Calculated properties

According to r²SCAN, SiSnSr2 [No. 38] has a perceptual lightness L* of 72, an a* value of -3, a CIE b* of 2 and a CIELAB chroma C* of 3.

At the r²SCAN level, CaNiP2Rh [No. 139] shows a perceptual lightness L* of 77, an a* value of 3, a CIE b* of 6 and a CIELAB chroma C* of 7.

According to r²SCAN, A15 GaMo3 has a perceptual lightness L* of 81, an a* value of -1, a CIE b* of 1 and a CIELAB chroma C* of 2.

At the r²SCAN level, Nb5Pd4P4 [I4/m] shows a perceptual lightness L* of 76, an a* value of 0.00, a CIE b* of 1 and a CIELAB chroma C* of 1.

At the r²SCAN level, Ca5Pb3 [No. 193] shows a perceptual lightness L* of 74, an a* value of -3, a CIE b* of -3 and a CIELAB chroma C* of 4.

According to r²SCAN, Ge3MgPd4Sr2 [No. 115] has a perceptual lightness L* of 82, an a* value of -2, a CIE b* of 14 and a CIELAB chroma C* of 15.

According to r²SCAN, Al3Ca3Cu [No. 12] has a perceptual lightness L* of 83, an a* value of 0.00, a CIE b* of 6 and a CIELAB chroma C* of 6.

According to r²SCAN, Ge2NiP3 [No. 44] has a perceptual lightness L* of 71, an a* value of -2, a CIE b* of -4 and a CIELAB chroma C* of 4.

According to r²SCAN, RuSn2Th6 [No. 189] has a perceptual lightness L* of 83, an a* value of 2, a CIE b* of 4 and a CIELAB chroma C* of 5.

At the r²SCAN level, CrMoPtRu [No. 47] shows a perceptual lightness L* of 85, an a* value of 0.00, a CIE b* of 1 and a CIELAB chroma C* of 1.

At the r²SCAN+rVV10 level, PtRhSe4 [No. 12] shows a perceptual lightness L* of 76, an a* value of 0.00, a CIE b* of -4 and a CIELAB chroma C* of 4.

At the r²SCAN+rVV10 level, ScTe2 [No. 63] shows a perceptual lightness L* of 70, an a* value of -1, a CIE b* of 6 and a CIELAB chroma C* of 6.

According to r²SCAN, PrIrGe2 [Immm] has a perceptual lightness L* of 72, an a* value of 1, a CIE b* of -1 and a CIELAB chroma C* of 2.

According to r²SCAN, FeVZr [No. 74] has a perceptual lightness L* of 82, an a* value of 0.00, a CIE b* of 5 and a CIELAB chroma C* of 5.

At the r²SCAN+rVV10 level, CuTe (copper monotelluride) [No. 129] shows a perceptual lightness L* of 80, an a* value of 2, a CIE b* of 63 and a CIELAB chroma C* of 63.

At the r²SCAN level, Ga2Mg3Sn [No. 123] shows a perceptual lightness L* of 88, an a* value of 6, a CIE b* of -2 and a CIELAB chroma C* of 6.